Simulation summary

We ran DFT-r2SCAN on MnFeGe (P63/mmc, hexagonal) (at 3 GPa) and found that its magnetization M is 1.91 μB/atom.
When TaNbCo4 (P-3m1, trigonal) is calculated with DFT-r2SCAN (remark: doubtful: two programs disagree under PBEsol), the magnetization M is 1.18 μB/atom.